lone W adatom on the Sn-alloyed Cu(100) surface, with Sn in 25% of top-layer sites / r2SCAN+rVV10 (remark: not checked against measurements; the adatom is metastable, as it's lower once it enters or rearranges the surface; the added element's arrangement is assumed) / hopping barrier along the easiest diffusion direction 0.350 eV / adatom–surface atom exchange barrier, Eex 0.008 eV
W_1 on Ir(111) / r2SCAN+rVV10 / nearest-neighbor Ir distance at the lowest-energy site 2.34 angstrom / height h at the preferred adsorption site, above the top atom of the clean surface 1.74 angstrom / Bader charge in the ground-state adsorption site 0.86 e / Hirshfeld spin moment (absolute value) of the adsorbed atom at its global-minimum adsorption site 0.00 μB / energy cost of moving from the fcc to the hcp hollow -0.212 eV
amorphous InGaZnO4 (cooled at 3 K/ps), O atom (bonded to 1 Ga and 2 Zn; 3.91 Å from the defect) at an O vacancy (charge +2; the missing O was bonded to 1 In, 1 Ga and 1 Zn; nearest metals Zn at 2.3 Å, Zn at 2.8 Å, Ga at 3.0 Å, Ga at 3.0 Å and In at 3.2 Å) / LAK on r2SCAN geometries (remark: such values missed their lab check; a learned potential made the glass) / ¹⁷O quadrupolar coupling constant C_Q 3.78 MHz
aminated monoclinic HfO2(001), with 3.8 bridging NH2 and 3.8 bridging OH per nm², Mo atom (in ClMoO2; bonded to 2 O and Cl, and to 2 O and N of the surface) of the adsorbed product of the step N-H* + MoO2Cl2 → N-MoO2Cl* + HCl, coverage 0.95 per nm² / r2SCAN+rVV10 (remark: the surface is metastable, as it has a lower form; the product may have lower forms) / shortest Mo–O bond length 1.68 angstrom / d_max(Mo–O) 1.79 angstrom / Mo-Cl bond distance 2.36 angstrom / shortest adsorbate–surface Mo–O distance 2.00 angstrom / longest Mo–O bond length to the surface 2.44 angstrom / adsorbate–substrate bond distance d(Mo–N) 2.06 angstrom
CHCHCHCHCH on Co(0001) / rev-vdW-DF2 / closest C(ads)–Co(surf) contact 1.94 angstrom / closest H(ads)–Co(surf) contact 1.78 angstrom / longest intra-adsorbate C-C bond length 1.45 angstrom / d(C–H) in the adsorbate 1.15 angstrom
elementary step Ti(NH₃)I* → Ti(NH₂)I* + H* at the N/Ti-terminated (100) surface of TiN / harmonic transition-state theory on optB88-vdW//rev-vdW-DF2 (remark: the same calculation in rev-vdW-DF2 missed its lab check on barriers) / log10 of the forward rate constant in s⁻¹ at 200 °C 8.2 / log10 of the forward rate constant in s⁻¹ at 300 °C 8.8 / log10 of the forward rate constant in s⁻¹ at 400 °C 9.2 / lg(k_rev/s⁻¹) at 300 °C, site-normalised, unit coverages 0.7
clean (110) facet of W, reaction HfCp(NMe2)3 → C11H22HfN3* + H* (by C-H scission; HfCp(NMe2)3 = (cyclopentadienyl)tris(dimethylamido)hafnium) at a full inhibitor layer of (dimethylamino)trimethylsilane (bound by SiMe3(NMe2) → SiC5H14N* + ½ H2; 2.0 per nm²), less one molecule per cell,, A = 1.48 nm² per cell / r2SCAN+rVV10 (remark: an unconfirmed saddle) / q_Bader of the reacting W atom at the transition state 0.03 e / q_Bader of the reacting C atom at the transition state 0.10 e / q_Bader of the reacting H atom at the transition state -0.14 e
LuCuAs₂ (P4/nmm, No. 129), relaxed using the r2SCAN functional / HSE06 hybrid DFT / G/A (ballistic) across (001) 0.0735 ×10¹⁵ S/m² / G/A (ballistic) across (100) 0.505 ×10¹⁵ S/m² / G/A (ballistic) across (110) 0.434 ×10¹⁵ S/m² / G/A (ballistic) across (101) 0.470 ×10¹⁵ S/m² / G/A (ballistic) across (111) 0.419 ×10¹⁵ S/m²